Calculated properties

AgPuSnCl₆ [P3̄1c, no. 163] by r²SCAN+U → mean Bader basin volume (Ag) 19.5 Å³, mean Bader basin volume (Pu) 20.5 Å³, mean Bader basin volume (Sn) 22.7 Å³, mean Bader basin volume (Cl) 32.3 Å³
K₂HgPt(CN)₆·2H₂O [P2₁/c, no. 14] by r²SCAN+rVV10 → mean Bader basin volume (K) 20.4 Å³, mean Bader basin volume (Hg) 23.2 Å³, mean Bader basin volume (Pt) 20.4 Å³, mean Bader basin volume (C) 11.7 Å³, mean Bader basin volume (O) 19.9 Å³, mean Bader basin volume (N) 22.2 Å³